Calculated properties

r2SCAN molecular dynamics predicts that the recoil ejection of Br from the surface of initially adsorbate-free Cu(111) slab with Br added at an areal density of 6.1 nm⁻² (PKA: outermost Br with 3 Br–Cu bonds to the surface, direction: outward normal, cell: 0.66 nm², temperature: 0 K) (remark: not checked against measurements) has an estimated outward kinetic energy of the ejected Br atom after a recoil of 3.639 eV of 0.19 eV and an estimated outward kinetic energy of the ejected Br atom after a recoil of 4.844 eV of 1.42 eV.